At the DFT-r2SCAN level, a neutral Ga vacancy (site 3 of 3) in Sr2Pd3AuGa4 in P-4m2 (30-atom cell, from the pure elements) shows an E_f of 1.34 eV.